Calculated properties

| compound | symmetry | case | functional | result |
|---|---|---|---|---|
| thortveitite-type Sc2Si2O7(110) surface | - | - | RPBE | ΔE_ads(H2O) at the RPBE level -0.74 eV |
| orthorhombic N4 Sc1 Ti3(201) surface | #65 | slab: large | RPBE | ΔE_ads(H2O) at the RPBE level -0.38 eV |
| α-MnMoO4(110) surface | #12 | - | RPBE | ΔE_ads(H2O) at the RPBE level -0.30 eV; ΔE_ads(NH3) at the RPBE level -0.51 eV; DFT-RPBE adsorption energy of H2O relative to that of NH3 0.21 eV |
| CaZr2Rh3 | P4/mmm | (001) surface, slab: large | RPBE | ΔE_ads(H2O) at the RPBE level -0.52 eV; ΔE_ads(NH3) at the RPBE level -0.50 eV; DFT-RPBE adsorption energy of H2O relative to that of NH3 -0.025 eV |
| monoclinic Cu2 Gd1 O4(111) surface | #15 | slab: large | RPBE | ΔE_ads(H2O) at the RPBE level -0.62 eV; ΔE_ads(NH3) at the RPBE level -0.69 eV; DFT-RPBE adsorption energy of H2O relative to that of NH3 0.065 eV |
| Bi5Ir2O12 | C2/m | (10-1) surface, slab: large | RPBE | ΔE_ads(H2O) at the RPBE level -0.39 eV; ΔE_ads(NH3) at the RPBE level -0.28 eV; DFT-RPBE adsorption energy of H2O relative to that of NH3 -0.115 eV |
| orthorhombic O4 Os1 Zn1(010) surface | #65 | - | RPBE | ΔE_ads(H2O) at the RPBE level -0.38 eV |